Calculated properties

We ran MS2 on tetragonal InTlSe2 and found that its lattice constant a is 8.073 Å and its lattice constant c is 6.850 Å. Experimentally, it has a = 8.084, c = 6.844 Å (TlSe type, 298 K, X-ray powder diffraction).